First-principles data

When neutral Sn on the S site (Sn_S) in SnPb3SSe3 (Amm2) (simulation box of 32 atoms) is calculated with r²SCAN, the mean outward shift of the defect site's first shell of neighbours is 0.047 Å and the largest shift of a host atom is 0.431 Å.